Compound & Functional & Result \\
\hline
Al5C3N (0001) (P63/mmc)/Ge (100) (Fd-3m) interface & r2SCAN+rVV10 & shortest distance across 2.22 Å; interface dipole -1.10 eV \\
K2Se3 (100) (Cmc21)/CrSi2 (10-10) (P6222) interface & r2SCAN+rVV10 & shortest distance across 2.37 Å \\
RuO2 (100) (P42/mnm)/GaBO3 (10-11) (R-3c) interface & r2SCAN+rVV10 & shortest distance across 1.79 Å; interface dipole -0.16 eV \\
CuAl2 (211) (I4/mcm)/ZnSnSb2 (110) (I-42d) interface & r2SCAN+rVV10 & shortest distance across 2.39 Å; interface dipole -0.23 eV \\
Fm-3m LaSb(100) on P42/m PdS(001) & r2SCAN+rVV10 & shortest distance across 2.55 Å; interface dipole -1.28 eV \\
Sb (0001) (R-3m)/GaN (110) (F-43m) interface & r2SCAN+rVV10 & shortest distance across 2.13 Å; interface dipole -0.38 eV \\
Pnma Cr3C(010) on P3121 Se(10-10) & r2SCAN+rVV10 & shortest distance across 2.36 Å; interface dipole -0.18 eV \\
Imm2 Cu2SnTe3(010) on Pnma GeSe(001) & r2SCAN+rVV10 & shortest distance across 2.36 Å; interface dipole -0.01 eV \\
Fm-3m LaSe(100) on I4/mmm Ba2HfS4(001) & r2SCAN+rVV10 & shortest distance across 2.89 Å; interface dipole -0.36 eV \\
Nb2Se3 (10-1) (P21/m)/SrCu2O2 (100) (I41/amd) interface & r2SCAN+rVV10 & shortest distance across 2.30 Å; interface dipole 1.09 eV \\
HfGe2 (010) (Cmcm)/MoS2 (0001) (R3m) interface & r2SCAN+rVV10 & shortest distance across 2.40 Å; interface dipole -0.92 eV \\
NiAl (110) (Pm-3m)/SiO2 (01-11) (P3221) interface & r2SCAN+rVV10 & shortest distance across 1.80 Å; interface dipole 0.18 eV \\